Computed values

formula, space group, case, theory, remark, result
WN (tungsten nitride), Pm-3m, "vanadium dopant on a W site, rich limits set by the pure elements or spontaneous vacancies, ignoring other compounds", PBEsol on r²SCAN geometries, not checked against measurements, "solution energy (W-rich, V from bulk V) -0.61 eV; solution energy (N-rich, V from bulk V) -1.70 eV"
Au, Fm-3m, substitutional W (WAu), optB86b-vdW on r²SCAN geometries, not checked against measurements, solution energy (against bulk W) 1.96 eV
intermetallic PtAl2, Fm-3m, "V_Pt–S complex, S next to 8 Al, including the vacancy's formation, S taken from H2S with release of H2, removed Pt referred to the pure element", RPBE on rescaled r²SCAN geometries, not checked against measurements, solution energy (without zero-point energy) 1.67 eV; solution energy (with zero-point energy from r2SCAN) 1.56 eV
TiSi2 (titanium silicide), Cmcm, "Sc dopant on a Si site (ScSi), the lowest of the inequivalent sites, rich limits set by the pure elements or spontaneous vacancies, ignoring other compounds", optB86b-vdW on r²SCAN geometries, not checked against measurements, "solution energy (Ti-rich, Sc from bulk Sc) -0.28 eV; solution energy (Si-rich, Sc from bulk Sc) 0.57 eV"
TaN (tantalum nitride), P-6m2, "Cr dopant on a Ta site (CrTa), rich limits set by the pure elements or spontaneous vacancies, ignoring other compounds", PBEsol on r²SCAN geometries, not checked against measurements, "solution energy (Ta-rich, Cr from bulk Cr) 2.05 eV; solution energy (N-rich, Cr from bulk Cr) -0.62 eV"
an extra In atom in amorphous Ru80P20, -, "relaxed from the largest voids, mean over sites", DFT (r2SCAN), not checked against measurements; a learned potential made the glass, solution energy (against bulk In) 1.31 eV
intermetallic RhAl, Pm-3m, "Ta dopant on a Rh site (TaRh), rich limits set by the pure elements or spontaneous vacancies, ignoring other compounds", PBEsol on r²SCAN geometries, not checked against measurements, "solution energy (Rh-rich, Ta from bulk Ta) 3.39 eV; solution energy (Al-rich, Ta from bulk Ta) 1.45 eV"
amorphous MgAl2O4, -, "one He atom, at one cell's lowest site, centred 2.5 Å from the nearest atom of the undisturbed glass, closest contact He to Mg 2.51 Å", PBE0-D3(BJ) on r²SCAN+rVV10 geometries, not checked against measurements; a learned potential made the glass, "solution energy (from the free gas, negative if bound) 0.06 eV"
amorphous-phase Y2Si2O7, -, "one H2O molecule, at one cell's lowest site, centred 2.37 Å from the nearest atom of the undisturbed glass, closest contact H to O 1.75 Å", rev-vdW-DF2 on r²SCAN+rVV10 geometries, "not checked against measurements; a learned potential made the glass; for the intact gas, which may also react with the glass", "solution energy (from the free gas, negative if bound) -0.92 eV"
intermetallic Ni2Al3, P-3m1, "I interstitial defect (I_i), most stable site, I taken from I2 gas", RPBE on rescaled r²SCAN geometries, "not checked against measurements; the lowest interstitial has a host atom off its site, which may take a high barrier to reach; in the undisturbed crystal it would dissolve less, bind to vacancies much more strongly and perhaps move faster", solution energy (without zero-point energy) 4.38 eV; solution energy (with zero-point energy from r2SCAN) 4.39 eV
Ta5N6 (tantalum nitride), P63/mcm, "Ir dopant on a Ta site (IrTa), the lowest of the inequivalent sites", RPBE on r²SCAN geometries, not checked against measurements, solution energy (against bulk Ir and bulk Ta) 4.32 eV
HfC (hafnium carbide), Fm-3m, "B interstitial defect (B_i), most stable site, B next to 3 C and 1 Hf, B taken from α-rhombohedral B", PBEsol on rescaled r²SCAN geometries, not checked against measurements, solution energy (without zero-point energy) 2.76 eV
Nb4N3 (niobium nitride), I4/mmm, "Zr dopant on a Nb site (ZrNb), the lowest of the inequivalent sites", optB86b-vdW on r²SCAN geometries, not checked against measurements, solution energy (against bulk Zr and bulk Nb) -1.09 eV
"In interstitial in hydrogenated amorphous silicon carbonitride (a-SiCN:H, 21 at.% H)", -, "charge +2, Fermi level at mid-gap, mean over cells' lowest sites", DFT (r2SCAN), not checked against measurements; the glass is a bond-switching model; the guest binds to a flaw of the glass in some cells; the glass settled further in some cells; charge or spin leaves the guest in some cells, solution energy (against bulk In) 3.17 eV; solution energy (against a free In atom) 0.78 eV
"Ni interstitial in hydrogenated amorphous silicon carbonitride (a-SiCN:H, 21 at.% H)", -, "charge +1, Fermi level at mid-gap, mean over cells' lowest sites", HSE06 on r²SCAN geometries, not checked against measurements; the glass is a bond-switching model; the guest binds to a flaw of the glass in some cells; the glass settled further in some cells, solution energy (against a free Ni atom) -2.52 eV
WC, P-6m2, "Pt on W's site, rich limits set by the pure elements or spontaneous vacancies, ignoring other compounds", PBEsol on r²SCAN geometries, not checked against measurements, "solution energy (W-rich, Pt from bulk Pt) 3.26 eV; solution energy (C-rich, Pt from bulk Pt) 2.77 eV"
MoSi2, I4/mmm, "Pd on Si's site, rich limits set by the pure elements or spontaneous vacancies, ignoring other compounds", RPBE on r²SCAN geometries, not checked against measurements; may not be converged with the cell's size, "solution energy (Mo-rich, Pd from bulk Pd) 1.32 eV; solution energy (Si-rich, Pd from bulk Pd) 2.01 eV"
Hf, P63/mmc, Ir interstitial defect (Ir_i), PBEsol on r²SCAN geometries, not checked against measurements, solution energy (against bulk Ir) 1.18 eV
ZrC, Fm-3m, Os on Zr's site, RPBE on r²SCAN geometries, not checked against measurements, solution energy (against bulk Os and bulk Zr) 4.18 eV
Ni2Si (nickel silicide), Pnma, Hf dopant on a Si site (HfSi), optB86b-vdW on r²SCAN geometries, not checked against measurements, solution energy (against bulk Hf and bulk Si) 0.87 eV
ZrSi2, Cmcm, "K on Zr's site, rich limits set by the pure elements or spontaneous vacancies, ignoring other compounds", PBEsol on r²SCAN geometries, not checked against measurements, "solution energy (Zr-rich, K from bulk K) 5.07 eV; solution energy (Si-rich, K from bulk K) 2.79 eV"
Zr atom inserted into amorphous Ti35Al15N50, -, "relaxed from the largest voids, mean over sites", PBEsol on r²SCAN geometries, "not checked against measurements; a learned potential made the glass; an estimate, as the glass settled further at some sites; the glass settled further at some sites", solution energy (against bulk Zr) -1.72 eV
TiSi (titanium silicide), Pnma, Y dopant on a Si site (YSi), PBEsol on r²SCAN geometries, not checked against measurements, solution energy (against bulk Y and bulk Si) 4.60 eV
amorphous SnO2, -, "one H2 molecule, at one cell's lowest site, centred 1.55 Å from the nearest atom of the undisturbed glass, closest contact H to O 2.14 Å", r²SCAN+rVV10, "not checked against measurements; a learned potential made the glass; bonds of the glass change; for the intact gas, which may also react with the glass", "solution energy (from the free gas, negative if bound) 0.21 eV; zero-point correction to the solution energy 0.16 eV"